DFT results

1. Be1 Ta1 (Cmcm): r2SCAN theoretical band gap 0.00 eV